Simulation summary

[r2SCAN+rVV10] CdHgTe2 in Cm, (001)-oriented surface, Hg termination above Te and Cd and, on the other side, Te termination above Hg, Te and Cd: averaged surface energy E_surf = 0.52 J/m^2, mean surface stress (fxx + fyy)/2 (tension positive) = 0.1 N/m
[r²SCAN] BaCu2SnS4 in P3121, (10-10) surface, ending in S over CuS and, on the other side, ending in S over Sn, S and Cu: averaged surface energy E_surf = 0.56 J/m^2, unoccupied surface-state depth (Ec − Ess) = 0.63 eV, mean surface stress (fxx + fyy)/2 (tension positive) = 0.1 N/m